Simulation summary

Calculations on an InSc2YN4(100) slab (space group No. 119) (6.9 Å thick film) with LDA yield an electron affinity χ of 2.96 eV.

Calculations on an ordered Ge0.5SiSn0.5C(010) slab (space group No. 8) (6.9 Å thick film) with PBEsol yield an electron affinity χ of 4.58 eV.

With HSE06+D3(BJ)-ATM, we obtain for the (100) surface of YNbO4 (space group P21) (15.3 Å film) an electron affinity χ of 3.84 eV.

Calculations on an ordered Sn0.25Si0.75(010) slab (space group No. 42) (film thickness: 4.8 Å, termination: H) with PBE yield an electron affinity χ of 3.91 eV.

With r2SCAN, we obtain for a GaAl5N6(10-10) slab (space group No. 157) (9.4 Å thick film) an electron affinity χ of 2.64 eV.

Calculations on an ordered Ga0.75Al0.25As(010) slab (space group No. 8) (6.1 Å thick film) with HSE06@PBE yield an electron affinity χ of 4.55 eV.

Calculations on an AlAs(110) slab (10.1 Å thick film) with PBE yield an electron affinity χ of 4.50 eV. When AlAs (F-43m) is measured, the electron affinity is 3.5 eV (approximate value).

Calculations on a freestanding sheet of CdCl2 (space group No. 166) (3L) with PBE+D3(BJ) yield an electron affinity χ of 4.31 eV.

Calculations on a wurtzite CdSe(11-20) slab (4.3 Å thick film) with PBE+D3(BJ) yield an electron affinity χ of 3.66 eV. Experimentally, CdSe (hexagonal, P63mc) has an electron affinity of 4.95 eV.

Calculations on a sheet of Ge3SSeTe with r2SCAN (remark: doubtful) yield an electron affinity χ of 5.46 eV.

With r2SCAN, we obtain for a cubic SnMg2(111) slab (3.9 Å thick film) an electron affinity χ of 3.10 eV.

With PBE, we obtain for a (110) film of AgGaS2 (about 8 Å thick (on the ordered crystal's own axes)) an electron affinity χ of 4.32 eV.

Calculations on an AlSb(110) slab (6.5 Å thick film) with r2SCAN yield an electron affinity χ of 4.87 eV. Measurements on it find an electron affinity of 3.65 eV (single crystal, (110) face, photoelectric threshold minus gap).

With PBE, we obtain for an ordered Ge0.25Si0.75(100) slab (space group No. 10) (film thickness: 12.8 Å, termination: H) an electron affinity χ of 3.82 eV.

With r2SCAN+rVV10, we obtain for an ordered Mg0.5Zn0.5O(11-20) slab (space group No. 156) (6.6 Å thick film) an electron affinity χ of 3.39 eV.

Calculations on a PdNa2C2(11-20) slab (space group No. 164) (4.5 Å thick film) with r2SCAN yield an electron affinity χ of 1.75 eV.